| compound | symmetry | system | theory | remark | result |
|---|---|---|---|---|---|
| orthorhombic CrGe2S3 | Immm, No. 71 | +1.2% uniaxial strain along [001] | SevenNet-l3i5 (machine-learned potential) | doubtful: it relaxed to a cell whose proportions differ from the given one's by over 8% | strain energy per atom 0.230 meV atom⁻¹; axial stress under uniaxial loading (tensile positive) 0.332 GPa |
| Ruddlesden-Popper strontium orthotitanate | - | +2% uniaxial strain along [100] | PET-OMat-S (machine-learned potential) | - | strain energy per atom 3.207 meV atom⁻¹; axial stress under uniaxial loading (tensile positive) 3.621 GPa |
| monoclinic ZrSnS2Se2 | C2, No. 5 | +3% uniaxial strain along [010] | PET-OMat-S (machine-learned potential) | - | strain energy per atom 0.985 meV atom⁻¹; axial stress under uniaxial loading (tensile positive) 0.334 GPa |
| Ge2PBr | - | sheet, -1% biaxial strain in its plane | PET-OMAD-S (machine-learned potential) | - | strain energy per atom 1.218 meV atom⁻¹; average in-plane stress (tensile positive) -0.974 N/m |
| WMoO6 | P21 | -1% biaxial strain in the (001) plane | GGA-PBEsol | - | strain energy per atom 0.336 meV atom⁻¹; direction-averaged in-plane stress σip (positive for tension) -0.400 GPa |
| α-Si3N4 | P31c | -0.5% uniaxial strain along [11-20] | GGA-PBEsol | - | strain energy per atom 0.292 meV atom⁻¹; axial stress under uniaxial loading (tensile positive) -1.671 GPa |
| orthorhombic vanadium monoselenide | Cmcm, No. 63 | +2% biaxial strain in the (001) plane | MACE-MPA-0 (machine-learned potential) | doubtful: it relaxed to a cell whose proportions differ from the given one's by over 8% | strain energy per atom 3.396 meV atom⁻¹; direction-averaged in-plane stress σip (positive for tension) 1.474 GPa |
| tetragonal PbSnSeTe | P4/mmm, No. 123 | +1.5% uniaxial strain along [100] | GGA-PBE | - | strain energy per atom 1.050 meV atom⁻¹; axial stress under uniaxial loading (tensile positive) 0.756 GPa |
| orthorhombic ordered Ge0.375Si0.625 | Amm2, No. 38 | -2.4% uniaxial strain along [010], other dimensions held | SevenNet-l3i5 (machine-learned potential) | - | strain energy per atom 5.687 meV atom⁻¹; axial stress under uniaxial loading (tensile positive) -3.565 GPa |
| TiSnTaS6 | - | 2D form, +1.2% biaxial strain in its plane | PET-MAD-S 1.6 (machine-learned potential) | - | strain energy per atom 3.031 meV atom⁻¹; average in-plane stress (tensile positive) 0.947 N/m |
| hexagonal VAl | P-6m2, No. 187 | +4.5% biaxial strain in the (0001) plane | PET-OMat-S (machine-learned potential) | - | strain energy per atom 48.00 meV atom⁻¹; direction-averaged in-plane stress σip (positive for tension) 10.46 GPa |
| rutile stannic oxide | - | +0.8% biaxial strain in the (001) plane | rigid-ion Morse (force field) | - | strain energy per atom 1.923 meV atom⁻¹; direction-averaged in-plane stress σip (positive for tension) 3.179 GPa |
| trigonal ordered Cd0.5Zn0.5O | P3m1, No. 156 | -1% biaxial strain in the (0001) plane | GGA-PBEsol | - | strain energy per atom 1.327 meV atom⁻¹; direction-averaged in-plane stress σip (positive for tension) -1.388 GPa |
| rhombohedral ordered Ge0.125Si0.875 | R3m, No. 160 | +1% biaxial strain in the (0001) plane | CHGNet 0.3.0 (machine-learned potential) | - | strain energy per atom 1.326 meV atom⁻¹; direction-averaged in-plane stress σip (positive for tension) 0.984 GPa |
| rhombohedral In6GaSb7 | R3m, No. 160 | +1.6% biaxial strain in the (0001) plane, other dimensions held | PET-OMAD-S (machine-learned potential) | - | strain energy per atom 5.667 meV atom⁻¹; direction-averaged in-plane stress σip (positive for tension) 1.664 GPa |
| rhombohedral Ti2Zr2MoC5 | R3m, No. 160 | -1.5% biaxial strain in the (0001) plane | MACE-MPA-0 (machine-learned potential) | - | strain energy per atom 7.808 meV atom⁻¹; direction-averaged in-plane stress σip (positive for tension) -7.413 GPa |
| tetragonal ZrTa7C8 | I4/mmm, No. 139 | +1.2% biaxial strain in the (001) plane | GGA-PBEsol | - | strain energy per atom 7.769 meV atom⁻¹; direction-averaged in-plane stress σip (positive for tension) 9.165 GPa |
| orthorhombic NiPt3Pd2Au2 | Fmm2, No. 42 | +2.25% biaxial strain in the (010) plane | GGA-PBE | doubtful | strain energy per atom 14.37 meV atom⁻¹ |
| cubic diamond (carbon) | - | +3.6% biaxial strain in the (001) plane | GGA-PBE | - | strain energy per atom 48.42 meV atom⁻¹; direction-averaged in-plane stress σip (positive for tension) 34.76 GPa |
| cubic strontium fluoride | Fm-3m, No. 225 | -1.6% biaxial strain in the (110) plane | MACE-MPA-0 (machine-learned potential) | - | strain energy per atom 3.278 meV atom⁻¹; direction-averaged in-plane stress σip (positive for tension) -1.975 GPa |
| rhombohedral ordered ZnS0.5Te0.5 | R3m, No. 160 | -1.6% biaxial strain in the (0001) plane | PBE+D3 | - | strain energy per atom 4.423 meV atom⁻¹; direction-averaged in-plane stress σip (positive for tension) -1.851 GPa |
| monoclinic InTaS2Se2 | Pm, No. 6 | +0.5% biaxial strain in the (100) plane | PBE+D3(BJ) | - | strain energy per atom 0.295 meV atom⁻¹; direction-averaged in-plane stress σip (positive for tension) 0.463 GPa |
| orthorhombic ordered Sn0.5Ge0.125Si0.375 | Pmm2, No. 25 | +1.2% biaxial strain in the (010) plane | GGA-PBEsol | - | strain energy per atom 2.816 meV atom⁻¹; direction-averaged in-plane stress σip (positive for tension) 1.363 GPa |
| monoclinic Ni2Cu3 | C2/m, No. 12 | -3% biaxial strain in the (001) plane | EAM (force field) | - | strain energy per atom 15.98 meV atom⁻¹; direction-averaged in-plane stress σip (positive for tension) -7.731 GPa |
| tetragonal Sr2TiSnO6 | P4/mmm, No. 123 | +2.25% shear strain between [110] and [001] | rigid-ion Morse (force field) | - | strain energy per atom 2.098 meV atom⁻¹; shear stress 2.342 GPa |
| trigonal ordered InTe0.25Se0.25S0.5 | P3m1, No. 156 | +0.5% biaxial strain in the (0001) plane | PBE+D3(BJ) | - | strain energy per atom 0.310 meV atom⁻¹; direction-averaged in-plane stress σip (positive for tension) 0.351 GPa |
| cubic STO | Pm-3m, No. 221 | +3% uniaxial strain along [001], other dimensions held | r²SCAN+D3(BJ) | - | strain energy per atom 10.88 meV atom⁻¹; axial stress under uniaxial loading (tensile positive) 9.331 GPa |
| cubic RuCuAl | F-43m, No. 216 | -1.5% biaxial strain in the (111) plane | vdW-DF2 | - | strain energy per atom 1.307 meV atom⁻¹; direction-averaged in-plane stress σip (positive for tension) -1.095 GPa |
| trigonal Ge2Sc2Te5 | P-3m1, No. 164 | +1% biaxial strain in the (0001) plane | DFT-LDA | - | strain energy per atom 1.435 meV atom⁻¹; direction-averaged in-plane stress σip (positive for tension) 0.893 GPa |
| orthorhombic Mo3Ru5 | Pmm2, No. 25 | +1.5% biaxial strain in the (001) plane | PET-OMat-S (machine-learned potential) | - | strain energy per atom 9.171 meV atom⁻¹; direction-averaged in-plane stress σip (positive for tension) 6.659 GPa |
| rhombohedral CeB3C3 | R3m, No. 160 | -3% biaxial strain in the (0001) plane | CHGNet 0.3.0 (machine-learned potential) | - | strain energy per atom 4.697 meV atom⁻¹; direction-averaged in-plane stress σip (positive for tension) -2.465 GPa |
| alpha-cristobalite silicon dioxide | - | +2% uniaxial strain along [110], other dimensions held | GGA-PBE | - | strain energy per atom 0.856 meV atom⁻¹; axial stress under uniaxial loading (tensile positive) 1.169 GPa |